Computed values

crystal  theory  remark  result
amorphous titanium-aluminum-carbon (40 at.% Ti, 35 at.% Al and 25 at.% C)  DFT-r2SCAN  a learned potential made the glass  harmonic specific heat at 100 K 0.273 J/(g K); harmonic specific heat at 150 K 0.423 J/(g K); harmonic specific heat at 200 K 0.524 J/(g K); harmonic specific heat at 250 K 0.592 J/(g K); harmonic specific heat at room temperature 0.639 J/(g K); harmonic specific heat at 400 K 0.695 J/(g K)
amorphous SiN0.667 (2.467 g/cm3)  r²SCAN+rVV10  a learned potential made the glass  harmonic specific heat at 500 K 0.923 J/(g K); harmonic specific heat at 600 K 0.972 J/(g K)
amorphous Hf33.8Si4.6O30.8N30.8  r²SCAN+rVV10  a learned potential made the glass  harmonic specific heat at 100 K 0.111 J/(g K); harmonic specific heat at 150 K 0.161 J/(g K); harmonic specific heat at 200 K 0.202 J/(g K); harmonic specific heat at 250 K 0.233 J/(g K); harmonic specific heat at room temperature 0.258 J/(g K); harmonic specific heat at 400 K 0.290 J/(g K)
amorphous Si25.8Y11.6O50.1N12.5  r²SCAN+rVV10  a learned potential made the glass  harmonic specific heat at 500 K 0.745 J/(g K); harmonic specific heat at 600 K 0.787 J/(g K)
amorphous nickel-iron-hafnium (49 at.% Ni, 40 at.% Fe and 11 at.% Hf)  DFT-r2SCAN  a learned potential made the glass  harmonic specific heat at 100 K 0.209 J/(g K); harmonic specific heat at 150 K 0.272 J/(g K); harmonic specific heat at 200 K 0.302 J/(g K); harmonic specific heat at 250 K 0.319 J/(g K); harmonic specific heat at room temperature 0.329 J/(g K); harmonic specific heat at 400 K 0.339 J/(g K)
amorphous Si0.437C0.563:H (29 at.% H, 1.736 g/cm3)  r²SCAN+rVV10  a learned potential made the glass  harmonic specific heat at 500 K 1.24 J/(g K); harmonic specific heat at 600 K 1.34 J/(g K)
amorphous Al54Y24Si17B5 oxide  r²SCAN+rVV10  a learned potential made the glass  harmonic specific heat at 100 K 0.221 J/(g K); harmonic specific heat at 150 K 0.357 J/(g K); harmonic specific heat at 200 K 0.472 J/(g K); harmonic specific heat at 250 K 0.566 J/(g K); harmonic specific heat at room temperature 0.640 J/(g K); harmonic specific heat at 400 K 0.744 J/(g K)
amorphous antimony-tellurium-selenium (25 at.% Sb, 38 at.% Te and 37 at.% Se)  r²SCAN+rVV10  a learned potential made the glass  harmonic specific heat at 500 K 0.228 J/(g K); harmonic specific heat at 600 K 0.229 J/(g K)
amorphous ZTO (Zn:Sn = 56:44)  r²SCAN+rVV10  a learned potential made the glass  harmonic specific heat at 500 K 0.492 J/(g K); harmonic specific heat at 600 K 0.507 J/(g K)
amorphous Si0.154C0.846:H (35 at.% H, 2.283 g/cm3)  r²SCAN+rVV10  a learned potential made the glass; the glass is under strong stress  harmonic specific heat at 500 K 1.41 J/(g K); harmonic specific heat at 600 K 1.60 J/(g K)
amorphous Si32.3Ca8.1O33.4N26.2  r²SCAN+rVV10  a learned potential made the glass  harmonic specific heat at 100 K 0.228 J/(g K); harmonic specific heat at 150 K 0.379 J/(g K); harmonic specific heat at 200 K 0.508 J/(g K); harmonic specific heat at 250 K 0.617 J/(g K); harmonic specific heat at room temperature 0.708 J/(g K); harmonic specific heat at 400 K 0.843 J/(g K)
amorphous Hf-Al-Si-O (cation ratio Hf:Al:Si = 74:19:7)  r²SCAN+rVV10  a learned potential made the glass  harmonic specific heat at 100 K 0.123 J/(g K); harmonic specific heat at 150 K 0.187 J/(g K); harmonic specific heat at 200 K 0.239 J/(g K); harmonic specific heat at 250 K 0.279 J/(g K); harmonic specific heat at room temperature 0.310 J/(g K); harmonic specific heat at 400 K 0.350 J/(g K)
amorphous Si76B24 oxynitride with 12% N  r²SCAN+rVV10  a learned potential made the glass; the cells have voids  harmonic specific heat at 500 K 1.01 J/(g K); harmonic specific heat at 600 K 1.09 J/(g K)
amorphous As38Ge29Se33  r²SCAN+rVV10  a learned potential made the glass  harmonic specific heat at 100 K 0.220 J/(g K); harmonic specific heat at 150 K 0.269 J/(g K); harmonic specific heat at 200 K 0.292 J/(g K); harmonic specific heat at 250 K 0.305 J/(g K); harmonic specific heat at room temperature 0.312 J/(g K); harmonic specific heat at 400 K 0.320 J/(g K)
amorphous Al2SiO5  r²SCAN+rVV10  a learned potential made the glass  harmonic specific heat at 100 K 0.231 J/(g K); harmonic specific heat at 150 K 0.400 J/(g K); harmonic specific heat at 200 K 0.547 J/(g K); harmonic specific heat at 250 K 0.669 J/(g K); harmonic specific heat at room temperature 0.768 J/(g K); harmonic specific heat at 400 K 0.910 J/(g K)
amorphous Si-Zn-Ti-O (cation ratio Si:Zn:Ti = 64:24:12)  r²SCAN+rVV10  a learned potential made the glass  harmonic specific heat at 100 K 0.262 J/(g K); harmonic specific heat at 150 K 0.392 J/(g K); harmonic specific heat at 200 K 0.498 J/(g K); harmonic specific heat at 250 K 0.584 J/(g K); harmonic specific heat at room temperature 0.655 J/(g K); harmonic specific heat at 400 K 0.760 J/(g K)
amorphous Si22.2Mg16.4B3.4O42.4N15.7  r²SCAN+rVV10  a learned potential made the glass  harmonic specific heat at 100 K 0.254 J/(g K); harmonic specific heat at 150 K 0.427 J/(g K); harmonic specific heat at 200 K 0.573 J/(g K); harmonic specific heat at 250 K 0.693 J/(g K); harmonic specific heat at room temperature 0.791 J/(g K); harmonic specific heat at 400 K 0.933 J/(g K)
amorphous Nb55Hf45 oxide  r²SCAN+rVV10  a learned potential made the glass  harmonic specific heat at 100 K 0.151 J/(g K); harmonic specific heat at 150 K 0.226 J/(g K); harmonic specific heat at 200 K 0.285 J/(g K); harmonic specific heat at 250 K 0.329 J/(g K); harmonic specific heat at room temperature 0.362 J/(g K); harmonic specific heat at 400 K 0.405 J/(g K)
amorphous Si57Ca43 oxynitride with 31% N  r²SCAN+rVV10  a learned potential made the glass  harmonic specific heat at 100 K 0.266 J/(g K); harmonic specific heat at 150 K 0.418 J/(g K); harmonic specific heat at 200 K 0.540 J/(g K); harmonic specific heat at 250 K 0.638 J/(g K); harmonic specific heat at room temperature 0.716 J/(g K); harmonic specific heat at 400 K 0.828 J/(g K)
amorphous tantalum-titanium-zirconium (69 at.% Ta, 21 at.% Ti and 10 at.% Zr)  DFT-r2SCAN  a learned potential made the glass; some cells are partly ordered  harmonic specific heat at 100 K 0.125 J/(g K); harmonic specific heat at 150 K 0.148 J/(g K); harmonic specific heat at 200 K 0.158 J/(g K); harmonic specific heat at 250 K 0.163 J/(g K); harmonic specific heat at room temperature 0.166 J/(g K); harmonic specific heat at 400 K 0.169 J/(g K)
amorphous C:H (9 at.% H, 2.375 g/cm3)  r²SCAN+rVV10  a learned potential made the glass  harmonic specific heat at 500 K 1.32 J/(g K); harmonic specific heat at 600 K 1.51 J/(g K)
amorphous Si/W-doped SnO2 (12 cation % Si and 8 cation % W)  r²SCAN+rVV10  a learned potential made the glass  harmonic specific heat at 100 K 0.157 J/(g K); harmonic specific heat at 150 K 0.236 J/(g K); harmonic specific heat at 200 K 0.298 J/(g K); harmonic specific heat at 250 K 0.346 J/(g K); harmonic specific heat at room temperature 0.382 J/(g K); harmonic specific heat at 400 K 0.430 J/(g K)
amorphous Al-Si-Hf-La-O (cation ratio Al:Si:Hf:La = 50:20:18:12)  r²SCAN+rVV10  a learned potential made the glass  harmonic specific heat at 100 K 0.171 J/(g K); harmonic specific heat at 150 K 0.270 J/(g K); harmonic specific heat at 200 K 0.355 J/(g K); harmonic specific heat at 250 K 0.422 J/(g K); harmonic specific heat at room temperature 0.476 J/(g K); harmonic specific heat at 400 K 0.550 J/(g K)
amorphous Hf-Y-Nb-O (cation ratio Hf:Y:Nb = 60:34:6)  r²SCAN+rVV10  a learned potential made the glass  harmonic specific heat at 100 K 0.136 J/(g K); harmonic specific heat at 150 K 0.202 J/(g K); harmonic specific heat at 200 K 0.254 J/(g K); harmonic specific heat at 250 K 0.292 J/(g K); harmonic specific heat at room temperature 0.319 J/(g K); harmonic specific heat at 400 K 0.353 J/(g K)
amorphous arsenic-tellurium (11 at.% As and 89 at.% Te)  r²SCAN+rVV10  a learned potential made the glass  harmonic specific heat at 100 K 0.173 J/(g K); harmonic specific heat at 150 K 0.189 J/(g K); harmonic specific heat at 200 K 0.196 J/(g K); harmonic specific heat at 250 K 0.199 J/(g K); harmonic specific heat at room temperature 0.200 J/(g K); harmonic specific heat at 400 K 0.202 J/(g K)
amorphous IGO (Ga:In = 62:38)  r²SCAN+rVV10  a learned potential made the glass  harmonic specific heat at 100 K 0.185 J/(g K); harmonic specific heat at 150 K 0.272 J/(g K); harmonic specific heat at 200 K 0.340 J/(g K); harmonic specific heat at 250 K 0.390 J/(g K); harmonic specific heat at room temperature 0.428 J/(g K); harmonic specific heat at 400 K 0.476 J/(g K)
amorphous indium-antimony-selenium (15 at.% In, 5 at.% Sb and 80 at.% Se)  r²SCAN+rVV10  a learned potential made the glass  harmonic specific heat at 500 K 0.284 J/(g K); harmonic specific heat at 600 K 0.285 J/(g K)
amorphous germanium-antimony-selenium (10 at.% Ge, 11 at.% Sb and 79 at.% Se)  r²SCAN+rVV10  a learned potential made the glass  harmonic specific heat at 100 K 0.216 J/(g K); harmonic specific heat at 150 K 0.253 J/(g K); harmonic specific heat at 200 K 0.271 J/(g K); harmonic specific heat at 250 K 0.281 J/(g K); harmonic specific heat at room temperature 0.286 J/(g K); harmonic specific heat at 400 K 0.292 J/(g K)
amorphous Zn-Sn-Ga-O (cation ratio Zn:Sn:Ga = 53:39:8)  r²SCAN+rVV10  a learned potential made the glass  harmonic specific heat at 100 K 0.192 J/(g K); harmonic specific heat at 150 K 0.279 J/(g K); harmonic specific heat at 200 K 0.346 J/(g K); harmonic specific heat at 250 K 0.395 J/(g K); harmonic specific heat at room temperature 0.431 J/(g K); harmonic specific heat at 400 K 0.476 J/(g K)
amorphous gallium-germanium-selenium (5 at.% Ga, 25 at.% Ge and 70 at.% Se)  r²SCAN+rVV10  a learned potential made the glass  harmonic specific heat at 100 K 0.217 J/(g K); harmonic specific heat at 150 K 0.263 J/(g K); harmonic specific heat at 200 K 0.286 J/(g K); harmonic specific heat at 250 K 0.298 J/(g K); harmonic specific heat at room temperature 0.306 J/(g K); harmonic specific heat at 400 K 0.313 J/(g K)
amorphous germanium-antimony-tellurium (31 at.% Ge, 33 at.% Sb and 36 at.% Te)  r²SCAN+rVV10  a learned potential made the glass  harmonic specific heat at 500 K 0.227 J/(g K); harmonic specific heat at 600 K 0.228 J/(g K)
amorphous IZO (Zn:In = 62:38)  r²SCAN+rVV10  a learned potential made the glass  harmonic specific heat at 500 K 0.486 J/(g K); harmonic specific heat at 600 K 0.498 J/(g K)